Within LAK on r²SCAN geometries, an O atom (bonded to 2 In and 1 Zn at 1.93 to 2.08 Å) in amorphous oxide with a metal composition of In:Ga:Zn = 10:1:1 (defect-free, quenched sample 1) (remark: such values missed their lab check; a learned potential made the glass) is found to have a ¹⁷O quadrupole coupling C_Q (eQV_zz/h) of 4.48 MHz.
An O atom (bonded to 1 Ga and 2 Zn at 1.81 to 1.97 Å) in glassy InGaZnO4 (defect-free, quenched sample 8) was studied in r²SCAN with semicore states (remark: such values missed their lab check; a learned potential made the glass), where its ¹⁷O quadrupole coupling C_Q (eQV_zz/h) equals 6.32 MHz.
An O atom (bonded to 3 In and 1 Zn; 3.70 Å from the defect) at interstitial H (charge +1; as a hydroxyl; nearest metals In at 2.5 Å, In at 2.5 Å, In at 3.0 Å, In at 3.0 Å and In at 3.0 Å) in amorphous In-Ga-Zn oxide (In:Ga:Zn = 5:1:3) was studied in DFT-r2SCAN (remark: such values missed their lab check; a learned potential made the glass), where its ¹⁷O quadrupole coupling C_Q (eQV_zz/h) equals -1.25 MHz and its electric field gradient asymmetry parameter equals 0.75.
Within LAK on r²SCAN geometries, an O atom (bonded to 2 In and 1 Ga; 3.23 Å from the defect) at interstitial H (charge -1; as H on metal; nearest metals In at 1.9 Å, In at 2.2 Å, In at 2.5 Å, In at 2.6 Å and Zn at 3.2 Å) in amorphous oxide with a metal composition of In:Ga:Zn = 4:1:1 (remark: such values missed their lab check; a learned potential made the glass; usually not the lowest form at this charge; includes a lasting rearrangement of the glass) is found to have a ¹⁷O quadrupole coupling C_Q (eQV_zz/h) of 4.78 MHz.
Within LAK on r²SCAN geometries, an O atom (of a hydroxyl; neighbours In at 2.14 Å (which has 5 O), In at 2.20 Å (6 O), Zn at 2.47 Å (5 O); H at 0.994 Å; 0.99 Å from the defect) at interstitial H (charge +1; as a hydroxyl; nearest metals In at 2.5 Å, In at 2.7 Å, In at 2.7 Å, Zn at 2.8 Å and Zn at 3.0 Å) in amorphous oxide with a metal composition of In:Ga:Zn = 5:1:6 (remark: such values missed their lab check; a learned potential made the glass) is found to have a ¹⁷O quadrupole coupling C_Q (eQV_zz/h) of -4.74 MHz and an electric field gradient asymmetry parameter of 0.67.
An O atom (bonded to 2 In and 1 Zn; 2.73 Å from the defect) at an O vacancy holding one H (charge +1; as H on metal; the missing O was bonded to 2 In and 2 Zn; nearest metals Zn at 2.0 Å, In at 2.1 Å, In at 2.4 Å, Zn at 2.6 Å and Zn at 3.1 Å) in amorphous oxide with a metal composition of In:Ga:Zn = 3:1:1 was studied in DFT-r2SCAN (remark: such values missed their lab check; a learned potential made the glass), where its ¹⁷O quadrupole coupling C_Q (eQV_zz/h) equals -3.11 MHz and its electric field gradient asymmetry parameter equals 0.76.
An O atom (bonded to 1 Ga and 3 Zn at 1.87 to 2.08 Å) in amorphous In-Ga-Zn oxide (In:Ga:Zn = 1:3:6) (defect-free, quenched sample 2) was studied in DFT-r2SCAN (remark: such values missed their lab check; a learned potential made the glass), where its ¹⁷O quadrupole coupling C_Q (eQV_zz/h) equals 2.06 MHz and its electric field gradient asymmetry parameter equals 0.45.
An O atom (bonded to 3 In and 1 Ga at 1.88 to 2.25 Å) in amorphous InGaO_x (In/Ga = 3/1) (defect-free, quenched sample 3) was studied in DFT-r2SCAN (remark: such values missed their lab check; a learned potential made the glass), where its ¹⁷O quadrupole coupling C_Q (eQV_zz/h) equals 1.35 MHz and its electric field gradient asymmetry parameter equals 0.48.
An O atom (bonded to 1 Ga and 3 Zn at 1.86 to 2.08 Å) in amorphous GaZnO_x (Ga/Zn = 1/5) (defect-free, quenched sample 1) was studied in DFT-r2SCAN (remark: such values missed their lab check; a learned potential made the glass), where its ¹⁷O quadrupole coupling C_Q (eQV_zz/h) equals -2.04 MHz and its electric field gradient asymmetry parameter equals 0.81.
Within DFT-r2SCAN, an O atom (bonded to 3 Ga at 1.82 to 1.97 Å) (the lower in coupling of 2 such) in amorphous GaZnO_x (Ga/Zn = 5/1) (defect-free, quenched sample 1) (remark: such values missed their lab check; a learned potential made the glass) is found to have a ¹⁷O quadrupole coupling C_Q (eQV_zz/h) of 6.16 MHz and an electric field gradient asymmetry parameter of 0.32.
Within HSE06 on r²SCAN geometries, an O atom (bonded to 1 Ga and 3 Zn; 2.81 Å from the defect) at an O vacancy holding one H (charge -1; as H on metal; the missing O was bonded to 4 Zn; nearest metals Zn at 1.1 Å, Zn at 1.6 Å, Zn at 2.2 Å, Zn at 3.2 Å and Zn at 3.3 Å) in amorphous In-Ga-Zn oxide (In:Ga:Zn = 1:1:4) (remark: such values missed their lab check; a learned potential made the glass; metals trap two of the electrons, and in HSE06 such forms are almost never as stable as charge +1; includes a lasting rearrangement of the glass) is found to have a ¹⁷O quadrupole coupling C_Q (eQV_zz/h) of -1.96 MHz.
An O atom (bonded to 1 In and 2 Ga at 1.87 to 2.39 Å) in amorphous In-Ga-Zn oxide (In:Ga:Zn = 1:4:1) (defect-free, quenched sample 1) was studied in r²SCAN with semicore states (remark: such values missed their lab check; a learned potential made the glass), where its ¹⁷O quadrupole coupling C_Q (eQV_zz/h) equals 4.83 MHz.
Within DFT-r2SCAN, an O atom (bonded to 1 Ga and 2 Zn; 2.70 Å from the defect) at an O vacancy (charge 0; the missing O was bonded to 1 Ga and 2 Zn; nearest metals Ga at 1.4 Å, Zn at 1.6 Å, Zn at 2.2 Å, Ga at 3.1 Å and Ga at 3.5 Å) in amorphous GaZnO_x (Ga/Zn = 1/1) (remark: such values missed their lab check; a learned potential made the glass) is found to have a ¹⁷O quadrupole coupling C_Q (eQV_zz/h) of 4.86 MHz and an electric field gradient asymmetry parameter of 0.67.
An O atom (bonded to 3 Ga at 1.83 to 1.95 Å) in glassy Ga2O3 (defect-free, quenched sample 2) was studied in DFT-r2SCAN (remark: such values missed their lab check; a learned potential made the glass), where its ¹⁷O quadrupole coupling C_Q (eQV_zz/h) equals 6.82 MHz and its electric field gradient asymmetry parameter equals 0.32.
Within DFT-r2SCAN, an O atom (bonded to 3 In and 1 Zn; 3.48 Å from the defect) at interstitial H (charge -1; as a hydroxyl; nearest metals Ga at 2.3 Å, In at 2.7 Å, In at 2.7 Å, Zn at 3.1 Å and In at 3.2 Å) in amorphous oxide with a metal composition of In:Ga:Zn = 3:1:2 (remark: such values missed their lab check; a learned potential made the glass; metals trap two of the electrons, and in HSE06 such forms are almost never as stable as charge +1; includes a lasting rearrangement of the glass; the sign means little, as η is near 1) is found to have a ¹⁷O quadrupole coupling C_Q (eQV_zz/h) of 2.12 MHz and an electric field gradient asymmetry parameter of 0.90.
Within DFT-r2SCAN, an O atom (bonded to 3 In and 1 Ga at 1.84 to 2.37 Å) in amorphous InGaO_x (In/Ga = 2/1) (defect-free, quenched sample 1) (remark: such values missed their lab check; a learned potential made the glass) is found to have a ¹⁷O quadrupole coupling C_Q (eQV_zz/h) of -3.46 MHz and an electric field gradient asymmetry parameter of 0.76.